First-principles data

According to SevenNet-l3i5 (machine-learned potential), CuPd2Sn (Fm-3m) has a formation energy of -0.40 eV/atom.
At the MACE-MPA-0 (machine-learned potential) level, AlCo3Mo2 (Cmmm) shows a bulk modulus of 228 GPa.
According to HSE06, CaInNO (Pca2_1) (fixed CaGaNO cell) has a mean distance to the nearest neighbour of 2.064 Å and a mean distance from the In site to its 4 nearest neighbours of 2.046 Å.
At the DD-RSH-CAM level, TiCl2 (Fmm2) (+1% biaxial strain in the (010) plane, other dimensions held) shows a calculated band gap of 1.28 eV.